First-principles data

| Compound | System | Functional | Remark | Energy of the reaction-path starting point relative to the neutral dangling bond and HCl at infinite separation [eV] | Transition-state energy relative to the isolated neutral dangling bond and gas-phase HCl [eV] | FS energy referenced to the separated reactants, neutral dangling bond and gas-phase HCl [eV] |
|---|---|---|---|---|---|---|
| Ge dangling bond (O_3≡Ge•) near the nitrided GeO2/Ge(001) interface | 5.1 Å into the amorphous GeO2 from interface 1, total charge 0, reaction: Ge• + HCl → Ge-Cl + H | HSE06 | one path at one site in one model; the released atom ends up bonded, not free; not checked against measurements | 0.53 | 1.44 | 0.25 |